| Formula | Space group | Case | Method | Remark | ¹⁷O A_iso [MHz] | ¹⁷O axial hyperfine parameter b with A∥ = a + 2b [MHz] |
|---|---|---|---|---|---|---|
| monoclinic hafnium oxide | #14 | pair made of a nitrogen-on-oxygen substitution and a silicon-on-hafnium substitution (N_O–Si_Hf), charge 0, spin 1/2, on the O site with 4 Hf at a mean 2.20 Å, about C1 symmetry, nucleus: O with 3 Hf at 2.04 to 2.12 Å, 3.16 Å from the atom with the most spin | r²SCAN on HSE06 geometries | this charge is never the stable one; in a test radical the isotropic part was over 25% off the all-electron value | -3.64 | -2.62 |
| α-quartz silica | #154 | pair made of a fluorine-on-oxygen substitution and a magnesium-on-silicon substitution (F_O–Mg_Si), charge 0, spin 1/2, about C1 symmetry, nucleus: O with 1 Si at 1.56 Å and 1 Mg at 1.82 Å, 3.16 Å from the atom with the most spin | r²SCAN on HSE06 geometries | HSE06, which gave the structure, may spread the hole too far; in a test radical the isotropic part was over 25% off the all-electron value | -8.38 | -14.0 |